First-principles data

At the r2SCAN+rVV10 with HSE06 band edges level, GaP(110) on top of Ba3P2O8(0001) shows a valence band step from Ba3P2O8 to GaP of -0.120 eV and a conduction band step from Ba3P2O8 to GaP of -4.97 eV.
At the r2SCAN+rVV10 with HSE06 band edges level, Ba2ZnAs2(110) on top of AlInN2(100) [wurtzite (11-20)] shows a valence band step from AlInN2 to Ba2ZnAs2 of 1.63 eV and a conduction band step from AlInN2 to Ba2ZnAs2 of 0.232 eV.